DFT results

Rh2ZnGe in Fm-3m was studied in DFT (PBEsol), where its density of states within about 0.4 eV of the Fermi level equals 0.490 states/eV per atom. The neutral point defect Hf_Ga in ordered HfGa0.5Al1.5 in R-3m (24-atom cell) was studied in r²SCAN+SOC, where its density of states within about 0.4 eV of the Fermi level equals 0.424 states/eV per atom. Within DFT (PBEsol), CdTaCu4 in F-43m is found to have a density of states within about 0.4 eV of the Fermi level of 0.716 states/eV per atom. Within DFT (PBEsol), the point defect Hf_Y in Mg2YAg in Cmcm (1 in 8) is found to have a density of states within about 0.4 eV of the Fermi level of 0.640 states/eV per atom.